Formula; Case; Method; Distance between Zn and its 4 nearest Sb neighbours [Å]; Stretching force constant between zinc and each of its 4 nearest antimony atoms [eV/Å²]
GaSb; point defect Zn_Ga, charge state -1; HSE; 2.62; 4.4